Computed values

According to HSE06 on r2SCAN geometries, an O atom (bonded to 1 Ga and 2 Zn; 3.36 Å from the defect) at an O vacancy holding one H (charge +1; as H on metal; the missing O was bonded to 4 Zn; nearest metals Zn at 1.8 Å, Zn at 2.1 Å, Zn at 2.7 Å, Zn at 2.8 Å and Ga at 3.5 Å) in amorphous In-Ga-Zn-O (In:Ga:Zn = 1:3:6) (remark: such values missed their lab check; a learned potential made the glass) has an oxygen-17 quadrupolar coupling C_Q of 5.31 MHz. At the optB88-vdW//rev-vdW-DF2 level, the surface reaction SiClCH2CHCH2(a) → CH2CHCH2(a) + SiCl(a) on NiSi(010) terminated by both Ni and Si atoms (cell with b < a < c) (remark: not checked against measurements) shows a reaction energy at infinite separation of the adsorbed species of 0.03 eV. According to ωB97M-V/SMD//B3LYP-D4, the second intermediate in the aqueous cleavage of the Si-N bond of Si(OH)2F-NHSiH3 (a cluster model of silicon nitride) by HO2⁻ (keeping its O-O bond) (3 further explicit waters, etchant at 1 mol/L, associative path; at this point: adduct) has a Si–N(leaving group) Wiberg bond index of 0.44, an IAO-derived charge of the silicon center of 1.88 e and an IAO charge on the leaving N of -0.98 e. According to PBEsol ΔSCF on r2SCAN+rVV10 geometries, an O atom (in C4H10AlO; bonded to C and Al, and to Si of the surface) of the adsorbed product of the step AlMe2(OiPr) → AlMe(OiPr)* + Me* on bare β-Si3N4(0001) (coverage 0.67 per nm²) (remark: not checked against measurements; the surface is metastable, as it has a lower form; the product may have lower forms) has an O 1s BE shift (ref. O bound to C and Al in DMAI vapor) of 1.53 eV. At the PBEsol on HSE06 geometries level, Na_Mg–Ti_Mg in MgO (space group Fm-3m) (charge -1, spin 1, about C2v symmetry, nucleus: O with 5 Mg at 2.03 to 2.10 Å and 1 Ti at 2.20 Å, 2.2 Å from the atom with the most spin, mean of 2 alike) shows an a_iso(¹⁷O) of 1.67 MHz, a uniaxial hyperfine constant b of the oxygen-17 nucleus (A∥ = a + 2b) of 1.88 MHz, a ¹⁷O nuclear quadrupole coupling e²Qq/h of -0.43 MHz and an atomic spin population (Voronoi partitioning) of 0.063 electrons. According to HSE06 on r2SCAN geometries, an O atom (bonded to 1 Ga and 2 Zn; 2.99 Å from the defect) at interstitial H (charge -1; as a hydroxyl; nearest metals Ga at 2.3 Å, Zn at 2.6 Å, Zn at 2.7 Å, Ga at 2.7 Å and Ga at 3.4 Å) in amorphous Ga-Zn mixed oxide with a molar Ga-to-Zn ratio of 1:5 (remark: such values missed their lab check; a learned potential made the glass; metals trap two of the electrons, and in HSE06 such forms are almost never as stable as charge +1) has an oxygen-17 quadrupolar coupling C_Q of 5.27 MHz. According to r2SCAN+rVV10, a shorted capacitor of polar (Pca21) HfO2 (001) between W(110) electrodes (8 cation planes thick, bcc W strained to fit the film, abrupt single-domain model, polarization counted from cubic fluorite, with 1 O removed for each outermost cation at its top interface, polarized toward the top interface) (remark: not checked against measurements; includes any change in the interface's reconstruction) has an uncorrected energy cost of removing oxygen from the stoichiometric interface, with O2 at 0 K as reference of 4.98 eV per O removed. According to harmonic transition-state theory on RPBE//rev-vdW-DF2, SiH4* dissociation into SiH3* and H* on Si-terminated NiSi2(111) with 13.0 preadsorbed Ni atoms per nm² (surface cell area 1.15 nm²) has a log10(kf/s⁻¹) at 200 °C of 12.0, a log10(kf/s⁻¹) at 300 °C of 12.2, a log10(kf/s⁻¹) at 400 °C of 12.3, a log10(k_rev/s⁻¹) at 300 °C, per site at unit coverages of 9.9 and a log10 of the reaction probability per incident gas molecule at 300 °C of 0.0. According to PBEsol ΔSCF on HSE06 geometries, an N atom (bonded to 3 Si at 1.74 to 1.79 Å; 3.6 Å from the defect's centre; 3.6 Å into the amorphous Si3N4 from the interface at the metal face (0001) of Al0.25Ga0.75N) at an N vacancy (charge +1; 5.3 Å into the amorphous Si3N4 from the interface at the N face (000-1) of Al0.25Ga0.75N) in a stack of Al0.25Ga0.75N/Si3N4 heterostructure formed on the polar surfaces of Al0.25Ga0.75N (remark: atoms' shifts narrowly missed their lab check; one small model of the interface; includes a wider rearrangement of the stack; includes this model's interface dipole) has a N 1s core-level shift (CLS) from the mean binding energy inside the Al0.25Ga0.75N in the absence of the defect of 0.01 eV, an initial-state part of ΔEB(N 1s) w.r.t. the mean EB of interior sites in Al0.25Ga0.75N with the defect absent of -0.52 eV and a final-state contribution to the N 1s binding-energy shift relative to the mean line inside defect-free Al0.25Ga0.75N of 0.53 eV. At the r2SCAN+rVV10//rev-vdW-DF2 level, the reaction AlH(CH3)2I* → Al(CH3)2I* + H* on Al/Cu-terminated θ-CuAl2(101) (remark: the same calculation in rev-vdW-DF2 missed its lab check; a bond is so stretched that an adsorbate may be little more than its pieces; the barrier may be far too high, as the path may not begin at the reactant's lowest pose; the path may not begin at the reactant's pose; no saddle was found on the path) shows a ΔE_max of the proposed path vs. adsorbed reactant of 0.41 eV. According to RPBE on rescaled r2SCAN geometries, a S_i center in CoSi (space group P213) (lowest-energy site, S referenced to gas-phase S2) (remark: not checked against measurements; the small cell strains the interstitial, raising its energy) has an E_sol (no ZPE) of 5.90 eV and an impurity solution energy after r2SCAN zero-point correction of 5.96 eV. At the r2SCAN+rVV10//rev-vdW-DF2 level, the reaction CH3OH* → CH3O* + H* on Rh(111) precovered with 11.9 F per nm² (1.01 nm² cell) (remark: not checked against measurements; the slab's lower magnetic state isn't used) shows a reaction energy at infinite separation of the adsorbed species of 1.46 eV.